Simulation summary

DD-PBE0 on HSE06 geometries run on wurtzite ZnO, Li_Zn-V_Zn, charge -2, spin 1/2, about C1 symmetry, nucleus: Zn with 4 O at 1.94 to 1.99 Å, 3.48 Å from the atom with the most spin finished: eQV_zz/h (⁶⁷Zn) = -7.25 MHz, Voronoi atomic spin population ρ = -0.001 electrons
HSE06 run on InGaZnO4 in P2/m, interstitial F, Ga and Zn ordered in rows, charge 0, spin 1/2, about Cs symmetry, nucleus: Zn with 4 O at 1.96 to 1.99 Å, 3.53 Å from the atom with the most spin, mean of 2 alike (remark: the sign means little, as η is near 1) finished: eQV_zz/h (⁶⁷Zn) = 6.64 MHz, quadrupolar asymmetry parameter ηQ = 0.98
PBEsol on HSE06 geometries run on c-Si, Zn_Si, charge -1, spin 1/2, about Cs symmetry, nucleus: Zn with 4 Si at 2.35 to 2.50 Å, part of the defect, 2.5 Å from the atom with the most spin finished: eQV_zz/h (⁶⁷Zn) = 27.2 MHz, Voronoi atomic spin population ρ = 0.094 electrons